DFT results

bare rutile SnO2(110), ligand transfer O* + SOCl2 → O-SOCl* + Cl*, which hands Cl to a top Sn atom (originally bonded to 5 O), 1.29 nm² cell / HSE06-D3(BJ)//r2SCAN+rVV10 (remark: not checked against measurements; a barrierless path may exist; a lower path may exist; sensitive to the slab's thickness) / energy barrier from the adsorbed state 0.10 eV / relative energy of the transition state, with the separated reactants as zero -0.91 eV / transition-state energy relative to the final state, E_TS − E_FS 2.17 eV
amorphous SiO2 with 4.1 OH per nm², C atom (in C5H15N2Si; bonded to 3 H and Si) of the adsorbed product of the step O-H* + SiMe2(NMe2)2 → O-SiMe(NMe2)2* + CH4, coverage 0.69 per nm² / r2SCAN+rVV10 (remark: one small patch, and a learned potential made the glass; the surface is metastable, as it has a lower form; the product may have lower forms) / internuclear distance of the carbon-hydrogen bond 1.09 angstrom / internuclear distance of the carbon-silicon bond 1.85 angstrom / Δz above the uppermost heavy atom of the adsorbate-free surface 2.0 angstrom
Pca2₁ HfO2 with 6.25% La on cation sites, compensated by vacancies on 1.56% of O sites, (001) thin film under -1% biaxial strain, one quasirandom Hf30La2O63 supercell / r²SCAN (remark: not checked against measurements) / unit-cell parameter a 5.228 angstrom / unit-cell dimension along the b axis 5.006 angstrom / c lattice parameter 5.139 angstrom
unsupported 8-cation-layer (011) slab cleaved from ferroelectric o-ZrO2 (Pca21), bulk P along [001], 2 surface oxygen per face per 38 Å² cell replaced, each by 2 fluorine atoms / r2SCAN+rVV10 (remark: not checked against measurements) / E_rel of the parent crystal (reference: bulk monoclinic P21/c) 34.8 meV per cation
3C-SiC (F-43m) with N on 3.12% of the C sites (1.5×10²¹ cm⁻³), periodic array of neutral dopants, at the undoped r2SCAN lattice, no spin-orbit coupling / TASK on r2SCAN geometries (remark: the same calculation in HSE06 missed its lab check) / computed electron-induced band gap change in the pristine host (jellium model, equal carrier density) -0.045 eV / electron effective mass from the plasma frequency (undoped host in jellium, same n) 0.346 m₀ / bare free-carrier plasmon energy of the impurity-free host with the same number of added electrons in jellium 2.45 eV
clean Ru(0001) vs. SiOCH modelled as methylated a-SiO2 with 2.8 Si-CH3/nm² and 1.4 OH/nm², initial uptake of tricarbonyl(trimethylenemethane)ruthenium after the inhibitor trimethoxy(propyl)silane (100 Pa; a full layer wherever it stays), 10 Pa precursor partial pressure / transition-state theory on rev-vdW-DF2//r2SCAN+rVV10 (no better than guessing on published processes) (remark: this method missed its lab check on sticking probabilities; first steps on ideal surfaces, not a film's selectivity; one patch of a glass that a learned potential made; the slab may have a lower form; this approach missed its lab check on selectivity; uptake on Ru(0001) may be too high; uptake on SiOCH may be too low) / orders of magnitude by which uptake on Ru(0001) is faster than on SiOCH at 150 °C 1.5
Sb_6 cluster on the clean Ti-terminated TiN(111) surface, best structure from the search, no reaction with the substrate / r2SCAN+rVV10 (remark: this method missed its lab check; a larger cell may hold a lower, longer shape; the slab's magnetism may be an artefact) / energy gain per atom on clustering of isolated adatoms (positive if clustering is favorable) -0.04 eV / cohesive energy per atom of the adsorbed cluster, including its bonding to the surface, vs. free atoms (positive = bound) 4.78 eV / fragmentation energy, N → 4 + 2 atoms, both fragments adsorbed -0.37 eV / fragmentation energy, N → 3 + 3 atoms, both fragments adsorbed -0.40 eV
Si, nearest-neighbor Au(Si)–B(Si) pair, charge +1, spin 1/2, about C3v symmetry, nucleus: Si with 4 Si at 2.35 to 2.36 Å, 5.74 Å from the atom with the most spin, mean of 3 alike / HSE06 (remark: sensitive to the k-mesh; the isotropic part lacks core polarization) / ²⁹Si a_iso -5.49 MHz / ²⁹Si anisotropic hyperfine parameter b (with A∥ = a + 2b) -1.63 MHz
monoclinic HfO2, point defect Rh(i), spin state with total moment 1 μB for defect charge 0 and 0 μB for defect charge -1 / r²SCAN (remark: one charge is never the lowest (negative U); one vibration describes it poorly; the host also self-traps holes; such values missed their lab check) / emission linewidth at 0 K for hole capture by the -1 charge state 0.38 eV
pseudomorphic Zn on Ag(110) / r2SCAN+rVV10 / epitaxial strain relative to fcc (110) at the same volume per atom (positive = tensile) 6.0 %
amorphous In-Ga-Zn oxide (In:Ga:Zn = 2:1:2), Zn atom (bonded to 4 O; 3.40 Å from the defect) at interstitial H (charge -1; as H on metal; nearest metals Zn at 1.7 Å, Zn at 1.7 Å, In at 2.7 Å, In at 3.2 Å and Zn at 3.4 Å) / LAK on r2SCAN geometries (remark: such values missed their lab check; a learned potential made the glass; usually not the lowest form at this charge) / C_Q (e²qQ/h) of ⁶⁷Zn 25.2 MHz
Al [#225], freestanding 1.38-nm-thick (111)-oriented thin film, 6 ML thick / r²SCAN (remark: not checked against measurements) / energy per atom relative to the bulk crystal at 0 K 0.134 eV/atom / surface excess energy based on nominal area at 0 K 0.93 J/m²